compound	symmetry	system	method	remark	result
CuGa3As2Te2	P-4m2	interstitial H, in the growth that favours it most	r2SCAN+rVV10 with HSE06 band edges	-	ΔE_f(q = +1) with the Fermi energy at the VBM 1.57 eV; ΔE_f(q = -1) with the Fermi energy at the VBM 2.39 eV
wolframite-type GaTaO4	P2/c	interstitial H	DD-RSH-CAM	further charges may be stable	(0/1+) thermodynamic transition level above the valence band edge 5.55 eV; (0/1+) thermodynamic transition level below the conduction band edge 0.81 eV; (1−/0) thermodynamic transition level above the valence band edge 5.95 eV; (1−/0) thermodynamic transition level below the conduction band edge 0.40 eV
ilmenite-type CaSnO3	-	calcium vacancy defect, at the allowed chemical potentials that minimize its formation energy	r2SCAN with HSE06 band edges	-	ΔE_f(q = +2) with the Fermi energy at the VBM 2.30 eV; ΔE_f(q = +1) with the Fermi energy at the VBM 3.15 eV; ΔE_f(q = -1) with the Fermi energy at the VBM 5.55 eV; ΔE_f(q = -2) with the Fermi energy at the VBM 7.41 eV
Ba2V2O7	#2	(010) facet, top layer O, then O, O, O and BaO	r2SCAN	-	occupied surface-state energy relative to the VBM 0.41 eV; mean of the two principal surface stresses (tension positive) 0.5 N/m
Heusler Pd2ZrAl	-	neutral aluminum vacancy defect, in the aluminum-rich limit	r2SCAN	-	formation energy of the unrelaxed defect 2.65 eV; change in total magnetization 0.0 μ_B
CsTbZnSe3	Cmcm	Zr on Tb's site, in the growth that favours it most	r2SCAN+rVV10 with HSE06 band edges	-	formation energy (E_F = E_g/2) 0.04 eV
RhF4	#14	-	r2SCAN+rVV10	-	single-layer total magnetization 1 μB per formula unit; layer thickness z_max − z_min from atomic coordinates 3.02 Å; interlayer distance in the bulk crystal 4.78 Å; distance of closest approach between atoms of different layers 2.77 Å
NiTi2O5	Cmcm	(001) surface, ending in NiO over O and, on the other side, ending in O over TiO	r2SCAN+U	-	average surface formation energy 0.98 J/m^2; E_CBM − E_SS (lowest unoccupied surface state) 0.24 eV; average tensile surface stress (τ_11 + τ_22)/2 -0.1 N/m
Ca2PdO4	#55	interstitial palladium, chemical potential limit: equilibrium with host decomposition phases	r2SCAN with HSE06 band edges	-	formation energy (E_F = E_g/2) 3.87 eV
Bi3In5S12	#12	magnesium replacing indium, 2c site (0, 0, 0.5), most favorable growth conditions for this defect	r2SCAN with HSE06 band edges	further charges may be stable	ΔE_f(q = +1) with the Fermi energy at the VBM 0.96 eV; ΔE_f(q = -1) with the Fermi energy at the VBM 1.17 eV
Ti5Mn4Fe	P4/mmm	(001) surface, ending in Ti over Mn, Ti, Mn and Ti	r2SCAN	-	E_vac − E_F 3.57 eV
HfZrO4	Pc	Al on Hf's site next to interstitial H, an ordered alloy	HSE06	shallow levels aren't counted	highest stable q 1 e; q_min (most negative stable charge) -2 e